Calculations on wurtzite AlN with In on 8.33% of the cation sites ((0001) film at 0% biaxial strain, one quasi-random Al44In4N48 cell) with HSE06 on r2SCAN+rVV10 geometries (remark: this method missed its lab check) yield a calculated electronic band gap (counting any defect levels) of 4.79 eV.
With ωB97M-V//ωB97X-D3(BJ), we obtain for the gas-phase electron-impact dissociative ionization VO(OH)₂ + e⁻ → O⁺ + V(OH)₂ + 2e⁻ (remark: not checked against measurements) a thermodynamic energy threshold E_thr at 0 K of 19.54 eV.
Calculations on H(ads) on Ir(111) with RPBE//rev-vdW-DF2 (remark: the same calculation in rev-vdW-DF2 missed its lab check) yield a formation energy with H₂(g) as the reference state of -0.37 eV.
Calculations on the gas-phase dissociative electron attachment e⁻ + ZnCl(OMe) → ZnCl + OCH3⁻ with B2GP-PLYP-D3(BJ)//ωB97X-D3(BJ) (remark: not checked against measurements) yield a thermodynamic energy threshold E_thr at 0 K of 1.99 eV.
With LAK on r2SCAN geometries, we obtain for an O atom (bonded to 3 Ga; 3.60 Å from the defect) at interstitial H (charge +1; as a hydroxyl; nearest metals Zn at 2.4 Å, In at 2.5 Å, In at 2.8 Å, Ga at 2.9 Å and Zn at 2.9 Å) in In-Ga-Zn oxide (amorphous, 1:3:2 metal atomic ratio) (remark: such values missed their lab check; a learned potential made the glass) a NQCC C_Q for ¹⁷O of 3.85 MHz.
With RPBE//r2SCAN+rVV10, we obtain for the etch step (*Si)2(*SiH)GeH + Cl2(g) → (*Si)2GeHCl + *SiHCl (Cl2 breaking the Ge-Si dimer bond) on (100)-(2×1) Si₀.₅Ge₀.₅ with one H on each dimer atom (1.22 nm² cell, Ge site starting with one 1.54 Å bond to H and 2.40, 2.41 and 2.44 Å bonds to Si) (remark: not checked against measurements; one random arrangement of the alloy) an adsorption energy before reaction (negative if bound) of 0.09 eV, a reaction energy from the separated reactants to the product of -2.33 eV and a reaction energy from the separated reactants to the product, at the best site found of -2.51 eV.
Calculations on the Li-Sn pair (Li_Zn–Sn_In) in ZnGaInO₄ (space group P2/m) (q = 0 defect on the In lattice site with d(In–O) = 2.17–2.23 Å (×6), Ga/Zn row-ordered model) with DFT (r2SCAN) (remark: such values missed their lab check) yield an initial-state O 1s core-level shift ΔEB with respect to the perfect crystal for the atom at 1.0 Å from the defect centre of -0.03 eV, an initial-state O 1s core-level shift ΔEB with respect to the perfect crystal for the atom at 2.1 Å from the defect centre of -0.56 eV, an initial-state ΔEB(O 1s), defective minus perfect crystal, for a single atom 2.5 Å from the defect centre (lower signed value of 2 site types there) of 0.33 eV, an initial-state O 1s core-level shift (CLS, binding-energy scale) from pristine bulk for one atom in the shell 2.5 Å from the defect center, higher in value of the shell's 2 site classes of 0.40 eV, an initial-state O 1s core-level shift ΔEB with respect to the perfect crystal for the atom at 3.0 Å from the defect centre of 0.35 eV and an average initial-state O 1s core-level shift (CLS, binding-energy scale) from pristine bulk for 2 atoms in the shell 3.1 Å from the defect center, lower in value of the shell's 2 environments of -0.56 eV.
Calculations on atomic bromine on chlorine-terminated silicon (100) (2×1) with one chlorine per dimer atom (coverage of 0.85 × 10¹⁴ cm⁻²) with ωB97M-V//r2SCAN+rVV10 (remark: not checked against measurements; a bond of the surface opens) yield an E_ads (negative for stable adsorption) of -0.82 eV and an adsorption energy relative to ½ Br₂ of 0.19 eV.
Calculations on the dissociation of CrOF₃ into CrOF₂ and F in the gas phase with r2SCAN-D4//ωB97X-D3(BJ) (remark: not checked against measurements) yield a bond dissociation energy at 0 K of 4.10 eV.
With r2SCAN-D4/SMD//B3LYP-D4 with 12 explicit outer waters, we obtain for the acid dissociation [MoO₂(C₂HO₄)₂(H₂O)₂] ⇌ [MoO₂(C₂H₂O₄)(C₂O₄)(OH)]⁻ + H₂O + H⁺ in aqueous solution (ligand, in any protonation state: oxalate) (remark: the same calculation in ωB97M-V/SMD missed its lab check; the method's mean absolute error on like measurements is 2.6 log units; a species often fell apart among outer waters) a negative base-10 logarithm of the acid dissociation constant at 25 °C of -7.8.
With scalar-relativistic LDA, we obtain for the Ti + W system (two neutral atoms in free space) (lowest-energy spin-unrestricted solution found) (remark: unlike r2SCAN's) a number of spin-up minus spin-down electrons with the atoms 1.5 Å apart of 0.00 and a number of spin-up minus spin-down electrons with the atoms 1.8 Å apart of 2.
Calculations on the etch step (*Ge)(*GeH)2GeH + H(g) → (*GeH)2GeH2 + *Ge• (H• breaking the Ge-Ge back bond) on slab of Ge(110) whose top-layer atoms are each capped with one H (A_cell = 1.36 nm²) with r2SCAN+rVV10 (remark: not checked against measurements) yield a reaction energy from separated reactants to product of -1.01 eV.
Calculations on the Se + I system (two neutral atoms in free space) (lowest-energy spin-unrestricted solution found) with scalar-relativistic r2SCAN yield a ⟨S²⟩ at 2.2 Å of 0.76 and a ⟨S²⟩ at 2.4 Å of 0.76.
With r2SCAN+rVV10, we obtain for Ti adatom on free-standing 1L 1H-MoS₂ with a MoS6 nanopore (one Mo and all six S bonded to it absent) (at its adsorption site) (remark: this method missed its lab check) a distance of the atom from the monolayer mid-plane of 0.71 angstrom.
With ωB97M-V//ωB97X-D3(BJ), we obtain for the gas-phase dissociation NiCl2(SMe2)⁺ → NiCl(SMe2) + Cl⁺ (remark: not checked against measurements; the double hybrid and the other functionals disagree; a ground state's spin is unsure; spin-contaminated) a ΔE_diss(0 K) of 6.84 eV.
Calculations on WOCl₄ adsorbed on the amorphous Al₂O₃ surface carrying 7.2 OH per square nanometre (0.90 intact molecules per nm²) with r2SCAN+rVV10 (remark: one small patch, and a learned potential made the glass; the surface is metastable, as it has a lower form; a bond of the surface opens) yield a sum of the net atomic Bader charges over the adsorbate of -0.10 e and a VL shift upon adsorption of 0.76 eV.
With r2SCAN+rVV10, we obtain for antipolar orthorhombic Pbca ZrO₂ with a cerium cation fraction of 9.38% (fully relaxed Zr₂₉Ce₃O₆₄ supercell, one special quasi-random structure) (remark: not checked against measurements) a calculated electronic band gap (counting any defect levels) of 2.46 eV.
With rev-vdW-DF2, we obtain for the Si-terminated TiSi(210) slab with SiBrN(CH₃)₂ adsorbed (bulk axes b < c < a) a d_Si–Br of the adsorbed species of 2.48 angstrom.
Calculations on a single adatom of W on Cu(111) with one quarter of its top-layer sites taken by In with transition-state theory on RPBE with r2SCAN+rVV10's prefactor (remark: not checked against measurements; the adatom is metastable, as it's lower once it enters or rearranges the surface; functionals disagree on its spin; the added element's arrangement is assumed; the prefactor is assumed, and may be tenfold off) yield an exchange rate per path with a surface atom at 25 °C of 41 s⁻¹, an exchange rate per path with a surface atom at 100 °C of 5600 s⁻¹, an exchange rate per path with a surface atom at 250 °C of 1.5e+06 s⁻¹ and an exchange rate per path with a surface atom at 400 °C of 3.5e+07 s⁻¹.
With RPBE-D3//r2SCAN+rVV10, we obtain for AlCl₃ adsorbed on amorphous Si₃N₄ with 4.3 NH₂ and 4.3 NH per nm² (0.86 intact molecules per nm²) (remark: not checked against measurements; one small patch, and a learned potential made the glass; counts from the monomer, though the vapour can be largely dimers; the surface is metastable, as it has a lower form) an E_ads (negative for stable adsorption) of -2.34 eV.
Calculations on Br diffusing interstitially in TiSi₂ (space group Fddd) (slowest diffusion direction [010], axes ordered a ≤ b ≤ c, in the ground state Br occupies the site of a kicked-out Si atom) with PBEsol + harmonic transition-state theory on rescaled r2SCAN geometries and vibrations (remark: not checked against measurements; the small cell strains the saddle, raising its energy; most of the impurity would be trapped at vacancies, so a measured diffusivity would be lower) yield a log10 diffusivity (m²/s, T = 100 °C) of -37.4, a log10 diffusivity (m²/s, T = 400 °C) of -24.1, a log10 diffusivity (m²/s, T = 800 °C) of -17.9, an effective activation energy of diffusivity, −kB d(ln D)/d(1/T), at 400 °C of 2.22 eV and a log₁₀[D₀/(m² s⁻¹)] at 400 °C of -7.4.
With RPBE//rev-vdW-DF2, we obtain for WO((CH₃)₃CN) adsorbed on the W(110) surface (remark: the same calculation in rev-vdW-DF2 missed its lab check) a ΔEf (vs. W(s), CH₄(g), NH₃(g), H₂O(g), H₂(g)) of 2.41 eV.
Calculations on an interstitial F atom (Fᵢ) in cubic BN with r2SCAN with HSE06 band edges (remark: a lower state may be missing) yield a maximum stable charge state of 1 e and a lower end of the stable charge-state range of -1 e.
With r2SCAN on r2SCAN+rVV10 geometries, we obtain for Nb-site W at the (112̄0) 180° domain boundary in R3c LiNbO₃ (Y wall, q = +1, defect at rhombohedral fractional coordinates (0.5, 0.5, 0.5) of the non-polar parent, wall area per defect 82 Å²) (remark: not checked against measurements) a ΔE‡ for motion of the undefected domain wall, same area of wall of 0.214 eV.